With r2SCAN meta-GGA, we obtain for MnV11N6H2 in Pm a formation energy from the elements of -0.93 eV atom⁻¹.